Crystal, System, Method, Remark, "Log10 of the reaction probability per collision from the gas (300 °C, if the layer doesn't block it)"
"elementary step CH3CH2OH* ⟶ CH3CH2O* + H* on a Ru(0001) surface precovered with 2,4-dimethylpentadienyl (C7H11) at 1.3 nm⁻²", "1.59 nm² cell, dmpd: 2,4-dimethylpentadienyl", harmonic transition-state theory on optB88-vdW//rev-vdW-DF2, the same calculation in rev-vdW-DF2 missed its lab check on clean surfaces' barriers; any barrier to entering the layer is left out, -1.2
MoO2I2(ads) → MoOI2(ads) + O(ads) on Mo(110) at a NH precoverage of 10.7 nm⁻², 1.12 nm² of surface per periodic cell, harmonic transition-state theory on r²SCAN+rVV10//rev-vdW-DF2, "the same calculation in rev-vdW-DF2 missed its lab check on clean surfaces' barriers; the saddle has no imaginary mode on a rigid slab; the layer rearranges into a higher form than its reference, and a lower one may exist; may be too fast, as any rise to the separated fragments isn't counted", 0.0
reaction Ir(EtCp)(cod)* → Ir(EtCp)* + cod* on Ir(211) precovered with 7.7 NH per nm², "1.82 nm² cell, cod: 1,5-cyclooctadiene", harmonic transition-state theory on RPBE//rev-vdW-DF2, "the path may rise further; only an estimate, as no saddle converged; may be too fast, as any rise to the separated fragments isn't counted", -28.4
reaction Rh(MeCp)(chd)* → Rh(chd)* + (MeCp)* on Rh(111) precovered with 7.6 O per nm², "1.57 nm² cell, chd: 1,3-cyclohexadiene", harmonic transition-state theory on rev-vdW-DF2, "this method missed its lab check on clean surfaces' barriers; the layer has a lower arrangement that the search missed; the search may have missed a lower arrangement of the layer; any barrier to entering the layer is left out; may be too fast, as any rise to the separated fragments isn't counted", -3.9